Simulation summary

Formula, Functional, Remark, Zero-point energy change on adsorption [eV], Net Bader charge on the adsorbate [e], Work function change on adsorption (one adsorbate per 1.35 nm²) [eV], Highest harmonic wavenumber of the adsorbate [cm-1]
SiH3I adsorbed on the Si-terminated Mo3Si(110) surface, rev-vdW-DF2, "some starts fell apart, so it may be short-lived", 0, -0.43, 0.10, 2141